Calculated properties

| Formula | Case | Functional | Remark | Result |
|---|---|---|---|---|
| low-cristobalite SiO2(101) carrying 4.9 single silanol (≡Si–OH) sites per nm² | etch step (*O)SiF3 + HCOOH(g) → *OH + SiF3(OCHO)(g) (HCOOH breaking the last Si-O back bond; once the site has reacted with 2 HF), 1.63 nm² cell | r2SCAN+rVV10 | this method missed its lab check on barriers; a higher saddle may lie on the way; the saddle covers only a later part of the step; the saddle covers only part of the step; the saddle may be that of another motion | reverse barrier from the adsorbed products 0.44 eV |
| pristine GaP(110) | etch step *GaCl + Cl2(g) → *GaCl-Cl + Cl (on 1 P), where Cl is shared with Ga (Cl2 splitting its Cl-Cl bond; once the site has reacted with 1 Cl2), 1.25 nm² cell | rev-vdW-DF2//r2SCAN+rVV10 | not checked against measurements; a barrierless path may exist; a higher saddle may lie on the way; a lower path may exist; the molecule first splits at other atoms; the saddle covers only a later part of the step; the saddle covers only part of the step | reverse activation barrier 0.12 eV |